Computed values

FeNb₈ (Fmmm), (010) surface, 14.5 Å thick / r2SCAN meta-GGA / electron work function: 3.91 eV
Ba2AuSe (Cmcm) / PET-OMAD-S (machine-learned potential) / ΔHf: -1.29 eV/atom
ZrF₄ (P2₁/c), (001) surface, 7.7 Å thick / GGA-PBEsol / VBM depth below vacuum: 10.11 eV
SnSr₂O₄ (P4₂/ncm), Sn-site Mn, 1 in every 4 substituted / GGA-PBEsol / net spin magnetisation per cell: 3 μ_B / max. atomic spin moment ms: 2.506 μ_B